Simulation summary

Formula & Space group & Case & Theory & Surface energy γ [J/m²] \\
\hline
ordered Sc0.75In0.25N & C2/m & (010) slab, d_slab = 4.9 Å & PBE & 2.53 \\